DFT results

[HSE06 hybrid DFT] beta-Ga₂O₃ (space group C2/m), Li–vacancy defect pair (Li(Ga)–Vac(O)), charge +1, spin 1/2, on the Ga site with 4 O at a mean 1.84 Å and the O site with 3 Ga at a mean 1.91 Å, about C1 symmetry, nucleus: Ga with 4 O at 1.83 to 1.86 Å, 3.32 Å from the atom with the most spin (remark: the isotropic part lacks core polarization): principal value of A(⁶⁹Ga) closest to zero = -14.9 MHz, middle principal value of A(⁶⁹Ga) by magnitude = -16.3 MHz, ⁶⁹Ga A-tensor eigenvalue of largest magnitude = -16.5 MHz